optB88-vdW//rev-vdW-DF2 gives H2O* → OH* + H* on Ir(211) precovered with 14.6 F/nm² (periodic surface cell of 1.09 square nanometres) (remark: the same calculation in rev-vdW-DF2 missed its lab check on clean surfaces' barriers; the layer has a lower arrangement that the search missed; the barrier may be too high, as the path starts above the reactants' lowest state; the layer rearranges into a higher form than its reference, and a lower one may exist) an E_a from the adsorbed reactant of 2.65 eV, a transition-state energy referenced to the vapour-phase reactant of 0.80 eV and a ΔE_TS relative to the clean surface (gas-phase reference for both) of 0.88 eV. r2SCAN+rVV10//rev-vdW-DF2 gives the reaction (CH3)3CNH2* → CH3C(CH2)(CH3)NH2* + H* on Rh(111) precovered with 3.0 PF3 per nm² (1.01 nm² cell) (remark: the same calculation in rev-vdW-DF2 missed its lab check on clean surfaces' barriers; the slab's lower magnetic state isn't used) an E_a from the adsorbed reactant of 0.79 eV and a ΔE_TS relative to the clean surface (gas-phase reference for both) of -0.06 eV.